Computed values

1. Zn3CdCl6Br2 (P3m1): PBE+D3(BJ) second-order elastic constant C33 22.45 GPa, second-order elastic constant C44 5.05 GPa, maximum phonon frequency at Γ (simulation cell) 258.1 cm-1
2. 4H-barium ruthenate (P63/mmc), point defect V_Ru^{×}, 40-atom cell, chemical potentials of the pure elements: MACE-MPA-0 (machine-learned potential) E_form 1.22 eV
3. ordered PtGe0.125Si0.875 (Pm): GGA-PBE DOS within ~0.4 eV of EF 0.250 states/eV per atom
4. ordered In0.8Al0.2As (Cm), point defect V_As^{×} (site 3 of 5), 30-atom cell, chemical potentials of the pure elements: GGA-PBE E_form 2.18 eV
5. CoWP (Pnma), (001) face, d_slab = 6.7 Å: GGA-PBEsol DOS within ~0.2 eV of EF 0.707 states/eV per atom
6. Zn4Sn3GeO12 (Cm): GGA-PBE (remark: doubtful) directionally averaged hole effective mass (harmonic mean) 2.200 m0
7. Co2NiSi6 (P-3m1), (10-10) face, d_slab = 13.1 Å: GGA-PBE E_surf 1.83 J m-2
8. cesium tin(IV) chloride (Fm-3m), (111) face, d_slab = 17.3 Å: LDA electron affinity (EA) 4.45 eV